Simulation summary

Rb2GeW3O12 in C2 was studied in r2SCAN, where its per-atom electron population of the occupied Rb(4p) states equals 6.0, its occupied Rb 4p band centre relative to the VBM equals -8.83 eV, its per-atom electron population of the occupied Ge(4s) states equals 0.5, its occupied Ge 4s band centre relative to the VBM equals -7.69 eV, its per-atom electron population of the occupied Ge(4p) states equals 0.9 and its occupied Ge 4p band centre relative to the VBM equals -4.74 eV. K2O6Se2Zn in No. 166 was studied in HSE06, where its computed Eg (direct) equals 6.00 eV and its bandgap calculated with spin–orbit coupling (SOC) equals 5.95 eV. Mo4V5 in No. 139 was studied in r2SCAN, where its absorption cross section per particle volume (C_abs/V) for a small sphere immersed in water, 400 to 700 nm equals 10 μm²/μm³ and its absorption cross section per particle volume (C_abs/V) for a small sphere immersed in water, 700 to 1350 nm equals 3.9 μm²/μm³. Within r2SCAN, RbHg2InF8 in P-1 is found to have an average Rb Bader charge of 0.92 e, an average Hg Bader charge of 1.33 e, an average In Bader charge of 2.19 e and an average F Bader charge of -0.72 e.